DFT results

Crystal & Space group & Case & Method & Magnetization M [Bohr magnetons per atom] & experimental value \\
\hline
CoFe$_3$Ni$_7$Pt & No. 47 & (001) in-plane biaxial strain of +0.5% & HSE12s & 1.55 & - \\
Pt$_2$S$_6$V & No. 164 & - & LDA & 0.12 & - \\
Ag$_2$GdZn & No. 15 & - & HSE06 & 1.83 & - \\
BaMnO$_6$Os & No. 149 & (0001) in-plane biaxial strain of -1.5% & PBEsol+U & 0.56 & - \\
Co$_6$TaW & No. 25 & (001) in-plane biaxial strain of -2% & r2SCAN & 0.44 & - \\
CoCu$_3$Ni$_4$ & No. 10 & (001) in-plane biaxial strain of +2% & HLE17 & 0.39 & - \\
Co$_4$CrGa$_3$ & No. 123 & - & HSE06 & 0.71 & CoCr0.25Ga0.75 (alloy): saturation moment per atom 0.35 μB (0 K, quenched, bulk magnetic measurements) \\
Al$_7$CoNb$_2$Ti$_2$ & No. 44 & - & PBEsol & 0.05 & - \\